{"compound": "gas-phase reaction Cu(Me-amd)2 + H2O → Cu(OH)(Me-amd) + HMe-amd", "system": "Me-amd: N,N'-dimethylacetamidinato", "method": "transition-state theory on r2SCAN-D4//PBE0-D3(BJ)", "remark": "not checked against measurements; the saddle lies below the separated products; the reactants first form a complex; the barrier from the reactants' complex may be much higher", "log10 of the rate per molecule in s⁻¹ under 100 Pa of the co-reactant (200 °C)": 3.0, "log10 of the rate per molecule in s⁻¹ under 100 Pa of the co-reactant (300 °C)": 2.9, "log10 of the rate per molecule in s⁻¹ under 100 Pa of the co-reactant (400 °C)": 2.8}
{"compound": "the gas-phase reaction Ti(NEtMe)4 + HF → TiF(NEtMe)3 + HNEtMe", "method": "transition-state theory on ωB97M(2)//PBE0-D3(BJ)", "remark": "not checked against measurements; the reactants first form a complex; the barrier from the reactants' complex may be much higher", "log10 of the rate per molecule in s⁻¹ under 100 Pa of the co-reactant (200 °C)": 5.7, "log10 of the rate per molecule in s⁻¹ under 100 Pa of the co-reactant (300 °C)": 5.0, "log10 of the rate per molecule in s⁻¹ under 100 Pa of the co-reactant (400 °C)": 4.5}
{"compound": "gas-phase reaction Co(acac)(cod) + H2 → CoH(cod) + Hacac", "system": "acac: acetylacetonato, cod: 1,5-cyclooctadiene", "method": "transition-state theory on ωB97M(2)//PBE0-D3(BJ)", "remark": "not checked against measurements; the saddle lies below the separated products; a ground state's spin is unsure; oxidative addition wasn't searched", "log10 of the rate per molecule in s⁻¹ under 100 Pa of the co-reactant (200 °C)": -10.3, "log10 of the rate per molecule in s⁻¹ under 100 Pa of the co-reactant (300 °C)": -6.6, "log10 of the rate per molecule in s⁻¹ under 100 Pa of the co-reactant (400 °C)": -4.7}
{"compound": "gas-phase reaction InMe2(dmp) + NH3 → InMe(NH2)(dmp) + CH4", "system": "dmp: 3-dimethylaminopropyl", "method": "transition-state theory on ωB97M(2)//PBE0-D3(BJ)", "remark": "not checked against measurements; the barrier from the reactants' complex may be much higher", "log10 of the rate per molecule in s⁻¹ under 100 Pa of the co-reactant (200 °C)": -9.2, "log10 of the rate per molecule in s⁻¹ under 100 Pa of the co-reactant (300 °C)": -7.2, "log10 of the rate per molecule in s⁻¹ under 100 Pa of the co-reactant (400 °C)": -5.7}
{"compound": "the gas-phase reaction TaBr5 + H2O → TaBr4(OH) + HBr", "method": "transition-state theory on PBE0-D3(BJ)", "remark": "not checked against measurements; the barrier from the reactants' complex may be much higher", "log10 of the rate per molecule in s⁻¹ under 100 Pa of the co-reactant (200 °C)": 1.3, "log10 of the rate per molecule in s⁻¹ under 100 Pa of the co-reactant (300 °C)": 1.6, "log10 of the rate per molecule in s⁻¹ under 100 Pa of the co-reactant (400 °C)": 1.8}
{"compound": "gas-phase reaction CoI2 + SiH4 → CoHI + SiH3I", "method": "transition-state theory on r2SCAN-D4//PBE0-D3(BJ)", "remark": "not checked against measurements; the saddle lies below the separated products; spin-orbit coupling is treated only roughly; oxidative addition wasn't searched", "log10 of the rate per molecule in s⁻¹ under 100 Pa of the co-reactant (200 °C)": -4.5, "log10 of the rate per molecule in s⁻¹ under 100 Pa of the co-reactant (300 °C)": -2.4, "log10 of the rate per molecule in s⁻¹ under 100 Pa of the co-reactant (400 °C)": -1.4}
{"compound": "gas-phase reaction SiMe3Cl + H2O → SiMe3(OH) + HCl", "method": "transition-state theory on ωB97M-V//PBE0-D3(BJ)", "remark": "not checked against measurements; the barrier from the reactants' complex may be much higher", "log10 of the rate per molecule in s⁻¹ under 100 Pa of the co-reactant (200 °C)": -8.8, "log10 of the rate per molecule in s⁻¹ under 100 Pa of the co-reactant (300 °C)": -6.8, "log10 of the rate per molecule in s⁻¹ under 100 Pa of the co-reactant (400 °C)": -5.4}
{"compound": "gas-phase reaction SiEt4 + NH3 → SiEt3(NH2) + C2H6", "method": "transition-state theory on PBE0-D3(BJ)", "remark": "not checked against measurements; the barrier from the reactants' complex may be much higher", "log10 of the rate per molecule in s⁻¹ under 100 Pa of the co-reactant (200 °C)": -21.2, "log10 of the rate per molecule in s⁻¹ under 100 Pa of the co-reactant (300 °C)": -16.9, "log10 of the rate per molecule in s⁻¹ under 100 Pa of the co-reactant (400 °C)": -13.9}
{"compound": "gas-phase reaction Sb(NMe2)3 + H2O → Sb(NMe2)2(OH) + HNMe2", "method": "transition-state theory on r2SCAN-D4//PBE0-D3(BJ)", "remark": "not checked against measurements; the barrier from the reactants' complex may be much higher", "log10 of the rate per molecule in s⁻¹ under 100 Pa of the co-reactant (200 °C)": 1.4, "log10 of the rate per molecule in s⁻¹ under 100 Pa of the co-reactant (300 °C)": 1.6, "log10 of the rate per molecule in s⁻¹ under 100 Pa of the co-reactant (400 °C)": 1.7}
{"compound": "gas-phase reaction TaBr5 + SiH4 → TaHBr4 + SiH3Br", "method": "transition-state theory on r2SCAN-D4//PBE0-D3(BJ)", "remark": "not checked against measurements", "log10 of the rate per molecule in s⁻¹ under 100 Pa of the co-reactant (200 °C)": -5.1, "log10 of the rate per molecule in s⁻¹ under 100 Pa of the co-reactant (300 °C)": -3.7, "log10 of the rate per molecule in s⁻¹ under 100 Pa of the co-reactant (400 °C)": -2.7}
{"compound": "the gas-phase reaction Zn(NMe2)2 + H2S → Zn(NMe2)(SH) + HNMe2", "method": "transition-state theory on PBE0-D3(BJ)", "remark": "not checked against measurements; the reactants first form a complex; the barrier from the reactants' complex may be much higher", "log10 of the rate per molecule in s⁻¹ under 100 Pa of the co-reactant (200 °C)": 5.2, "log10 of the rate per molecule in s⁻¹ under 100 Pa of the co-reactant (300 °C)": 4.8, "log10 of the rate per molecule in s⁻¹ under 100 Pa of the co-reactant (400 °C)": 4.5}
{"compound": "the gas-phase reaction Al(OEt)3 + NH3 → Al(NH2)(OEt)2 + EtOH", "method": "transition-state theory on r2SCAN-D4//PBE0-D3(BJ)", "remark": "not checked against measurements; the saddle lies below the separated products; the reactants first form a complex; the barrier from the reactants' complex may be much higher", "log10 of the rate per molecule in s⁻¹ under 100 Pa of the co-reactant (200 °C)": 3.8, "log10 of the rate per molecule in s⁻¹ under 100 Pa of the co-reactant (300 °C)": 4.7, "log10 of the rate per molecule in s⁻¹ under 100 Pa of the co-reactant (400 °C)": 5.3}
{"compound": "the gas-phase reaction Ba(dmap)2 + H2O → Ba(OH)(dmap) + Hdmap", "system": "dmap: 1-dimethylamino-2-propoxo", "method": "transition-state theory on r2SCAN-D4//PBE0-D3(BJ)", "remark": "not checked against measurements; the saddle lies below the separated products; the reactants first form a complex; the barrier from the reactants' complex may be much higher; at the collision or kT/h limit", "log10 of the rate per molecule in s⁻¹ under 100 Pa of the co-reactant (400 °C)": 6.9}
{"compound": "the gas-phase reaction Si(NCO)4 + HF → SiF(NCO)3 + HNCO", "method": "transition-state theory on r2SCAN-D4//PBE0-D3(BJ)", "remark": "not checked against measurements; the barrier from the reactants' complex may be much higher", "log10 of the rate per molecule in s⁻¹ under 100 Pa of the co-reactant (200 °C)": -7.0, "log10 of the rate per molecule in s⁻¹ under 100 Pa of the co-reactant (300 °C)": -5.4, "log10 of the rate per molecule in s⁻¹ under 100 Pa of the co-reactant (400 °C)": -4.2}
{"compound": "gas-phase reaction SiH3Me + H2O → SiH2Me(OH) + H2", "method": "transition-state theory on PBE0-D3(BJ)", "remark": "not checked against measurements; the barrier from the reactants' complex may be much higher", "log10 of the rate per molecule in s⁻¹ under 100 Pa of the co-reactant (200 °C)": -12.5, "log10 of the rate per molecule in s⁻¹ under 100 Pa of the co-reactant (300 °C)": -9.7, "log10 of the rate per molecule in s⁻¹ under 100 Pa of the co-reactant (400 °C)": -7.8}
{"compound": "the gas-phase reaction MoO2Cl2 + HF → MoO2FCl + HCl", "method": "transition-state theory on r2SCAN-D4//PBE0-D3(BJ)", "remark": "not checked against measurements; the barrier from the reactants' complex may be much higher", "log10 of the rate per molecule in s⁻¹ under 100 Pa of the co-reactant (200 °C)": -0.6, "log10 of the rate per molecule in s⁻¹ under 100 Pa of the co-reactant (300 °C)": 0.0, "log10 of the rate per molecule in s⁻¹ under 100 Pa of the co-reactant (400 °C)": 0.4}
{"compound": "gas-phase reaction InH3 + H2S → InH2(SH) + H2", "method": "transition-state theory on CCSD(T)//PBE0-D3(BJ)", "remark": "not checked against measurements; the barrier from the reactants' complex may be much higher", "log10 of the rate per molecule in s⁻¹ under 100 Pa of the co-reactant (200 °C)": -0.7, "log10 of the rate per molecule in s⁻¹ under 100 Pa of the co-reactant (300 °C)": 0.1, "log10 of the rate per molecule in s⁻¹ under 100 Pa of the co-reactant (400 °C)": 0.7}
{"compound": "gas-phase reaction MgEt2 + H2O → MgEt(OH) + C2H6", "method": "transition-state theory on r2SCAN-D4//PBE0-D3(BJ)", "remark": "not checked against measurements; the reactants first form a complex; the barrier from the reactants' complex may be much higher", "log10 of the rate per molecule in s⁻¹ under 100 Pa of the co-reactant (400 °C)": 6.9}
{"compound": "gas-phase reaction Sb(SiMe3)3 + NH3 → Sb(SiMe3)2(NH2) + SiHMe3", "method": "transition-state theory on CCSD(T)//PBE0-D3(BJ)", "remark": "not checked against measurements; the barrier from the reactants' complex may be much higher", "log10 of the rate per molecule in s⁻¹ under 100 Pa of the co-reactant (200 °C)": -24.1, "log10 of the rate per molecule in s⁻¹ under 100 Pa of the co-reactant (300 °C)": -19.4, "log10 of the rate per molecule in s⁻¹ under 100 Pa of the co-reactant (400 °C)": -16.1}
{"compound": "gas-phase reaction RuCp2 + HF → RuCpF + CpH", "method": "transition-state theory on r2SCAN-D4//PBE0-D3(BJ)", "remark": "not checked against measurements; the saddle lies below the separated products; the barrier from the reactants' complex may be much higher", "log10 of the rate per molecule in s⁻¹ under 100 Pa of the co-reactant (200 °C)": -16.0, "log10 of the rate per molecule in s⁻¹ under 100 Pa of the co-reactant (300 °C)": -11.5, "log10 of the rate per molecule in s⁻¹ under 100 Pa of the co-reactant (400 °C)": -8.4}
{"compound": "gas-phase reaction CoCl2(tmeda) + H2 → CoHCl(tmeda) + HCl", "system": "tmeda: tetramethylethylenediamine", "method": "transition-state theory on r2SCAN-D4//ωB97M-V", "remark": "not checked against measurements; the saddle lies below the separated products; oxidative addition wasn't searched", "log10 of the rate per molecule in s⁻¹ under 100 Pa of the co-reactant (200 °C)": -10.0, "log10 of the rate per molecule in s⁻¹ under 100 Pa of the co-reactant (300 °C)": -6.7, "log10 of the rate per molecule in s⁻¹ under 100 Pa of the co-reactant (400 °C)": -4.5}
{"compound": "gas-phase reaction TiCp(NMe2)3 + HF → TiCpF(NMe2)2 + HNMe2", "method": "transition-state theory on ωB97M(2)//PBE0-D3(BJ)", "remark": "not checked against measurements; the reactants first form a complex; the barrier from the reactants' complex may be much higher", "log10 of the rate per molecule in s⁻¹ under 100 Pa of the co-reactant (200 °C)": 4.8, "log10 of the rate per molecule in s⁻¹ under 100 Pa of the co-reactant (300 °C)": 4.2, "log10 of the rate per molecule in s⁻¹ under 100 Pa of the co-reactant (400 °C)": 3.8}
{"compound": "gas-phase reaction RhF3 + NH3 → RhF2(NH2) + HF", "method": "transition-state theory on ωB97M(2)//ωB97M-V", "remark": "not checked against measurements; the saddle lies below the separated products; a ground state's spin is unsure; the reactants first form a complex; the barrier from the reactants' complex may be much higher", "log10 of the rate per molecule in s⁻¹ under 100 Pa of the co-reactant (400 °C)": 6.7}
{"compound": "gas-phase reaction SiHMe(OEt)2 + H2O → SiMe(OH)(OEt)2 + H2", "method": "transition-state theory on r2SCAN-D4//PBE0-D3(BJ)", "remark": "not checked against measurements; the barrier from the reactants' complex may be much higher", "log10 of the rate per molecule in s⁻¹ under 100 Pa of the co-reactant (200 °C)": -10.9, "log10 of the rate per molecule in s⁻¹ under 100 Pa of the co-reactant (300 °C)": -8.7, "log10 of the rate per molecule in s⁻¹ under 100 Pa of the co-reactant (400 °C)": -7.1}